We ran DFT-PBE on an As_Si center (site 1 of 4) in ordered Ge0.2Si0.8 in #166 (12.5% As doping) and found that its computed energy of the lowest unoccupied state relative to the highest occupied state is 0.000 eV.

When a Si_C^0 center (site 3 of 4) in C2Si in #156 (-1.2% biaxial strain in the (0001) plane (cubic {111}), 24-atom supercell) is calculated with DFT-PBE, the computed energy of the lowest unoccupied state relative to the highest occupied state is 0.000 eV.

We ran WC on a S_Se^0 center (site 2 of 2) in Hg6SSe2Te3 in #156 (36-site supercell) and found that its computed energy of the lowest unoccupied state relative to the highest occupied state is 0.000 eV.

We ran DFT-PBEsol on a Bi_Sn center in ordered SnS0.5Te0.5 in #166 (1 in every 14 substituted) and found that its computed energy of the lowest unoccupied state relative to the highest occupied state is 0.000 eV.

We ran HSEsol on Fe substituting for Hf in BaHfO2S in P4mm (1 in 8) and found that its computed energy of the lowest unoccupied state relative to the highest occupied state is 1.076 eV, its net spin magnetisation per cell is 4 Bohr magnetons and its largest atomic spin magnetic moment is 3.197 Bohr magnetons.

When a neutral As vacancy in MnAs2O6 in P-31m (27-atom cell) is calculated with DFT-PBE, the computed energy of the lowest unoccupied state relative to the highest occupied state is 0.000 eV and the computed maximum gap around the Fermi energy is 0.274 eV.

We ran DFT-HSE06 on P substituting for O (next to 1 Si) in Mg4SnSiO8 in F-43m (12.5% P) and found that its computed energy of the lowest unoccupied state relative to the highest occupied state is 0.000 eV, its net spin magnetisation per cell is 0.997 Bohr magnetons and its largest atomic spin magnetic moment is 0.383 Bohr magnetons.

We ran DFT-PBE on Pb substituting for Na in NaFeO2 in C2/m (1 in 8) and found that its computed energy of the lowest unoccupied state relative to the highest occupied state is 0.000 eV.

We ran DFT-PBEsol on AsNb6P5 in #5 and found that its computed energy of the lowest unoccupied state relative to the highest occupied state is 0.000 eV.

We ran DFT-r2SCAN on N substituting for O (site 2 of 8) in HfTi3O8 in Cm (4.17% N) and found that its computed energy of the lowest unoccupied state relative to the highest occupied state is 1.137 eV.

When a v_Se^0 center (site 2 of 3) in ordered W0.25Mo0.75S1.25Se0.75 in #8 (24-site supercell) is calculated with optB86b-vdW, the computed energy of the lowest unoccupied state relative to the highest occupied state is 0.176 eV.

When a v_Se^0 center (site 2 of 4) in Pb6Se7Sn in #139 (28-site supercell) is calculated with WC, the computed energy of the lowest unoccupied state relative to the highest occupied state is 0.000 eV.

We ran DFT (LDA) on a neutral Sn-on-Ge antisite (site 3 of 7) in SnGe7 in Pmm2 (32-atom cell) and found that its computed energy of the lowest unoccupied state relative to the highest occupied state is 0.000 eV.

When Bi substituting for Mo (site 1 of 3) in WMo3Se2Te6 in P3m1 (1 in 9) is calculated with DFT (LDA), the computed energy of the lowest unoccupied state relative to the highest occupied state is 0.000 eV.

We ran GFN1-xTB (tight binding) on SiGe in Pmm2 and found that its computed energy of the lowest unoccupied state relative to the highest occupied state is 0.102 eV.

We ran vdW-DF-cx on SnGeSeTe in Pmn21 (under -3% of biaxial strain in the (010) plane (on the ordered crystal's own axes)) and found that its computed energy of the lowest unoccupied state relative to the highest occupied state is 0.000 eV.

When a neutral Si vacancy (site 3 of 9) in GeSi3 in Pm (24-atom cell) is calculated with rVV10, the computed energy of the lowest unoccupied state relative to the highest occupied state is 0.000 eV.

We ran DFT (LDA) on a neutral Mo interstitial in WMoO4 in P-6m2 (24-atom cell) and found that its computed energy of the lowest unoccupied state relative to the highest occupied state is 0.000 eV.

We ran DFT-r2SCAN on a v_Si^0 center (site 3 of 4) in ordered Ge0.3Si0.7 in #5 (30-site supercell) and found that its computed energy of the lowest unoccupied state relative to the highest occupied state is 0.000 eV and its computed maximum gap around the Fermi energy is 0.317 eV. In experiments on Ge0.3Si0.7 (alloy, amorphous), the optical gap is 1.5 eV (film, hydrogenated (a-Si1-xGex:H)).

When an Al_Se^0 center in ordered AlSe0.5S0.5 in #187 (32-site supercell) is calculated with PBE+D3(BJ) (remark: doubtful: the moment doesn't fit the electron count, so bands are partly filled on this k-mesh), the computed energy of the lowest unoccupied state relative to the highest occupied state is 0.000 eV.

When a neutral Sn-on-Ge antisite in Sn2GeSi in P-4m2 (under +0.5% of biaxial strain in the (001) plane, 32-atom cell) is calculated with DFT-PBEsol, the computed energy of the lowest unoccupied state relative to the highest occupied state is 0.000 eV.

We ran r²SCAN+rVV10 on Sb substituting for Te (next to 3 Ge and 3 Sc) in Sc2Ge2Te5 in P-3m1 (20% Sb) and found that its computed energy of the lowest unoccupied state relative to the highest occupied state is 0.000 eV.

We ran HSEsol on a Sn_As center (site 3 of 6) in As6Ga5In in #6 (8.33% Sn doping) and found that its computed energy of the lowest unoccupied state relative to the highest occupied state is 0.000 eV.

We ran PBE+D3(BJ) on Ga substituting for Si in Ge3Si in Pmn21 (1 in 8) and found that its computed energy of the lowest unoccupied state relative to the highest occupied state is 0.000 eV.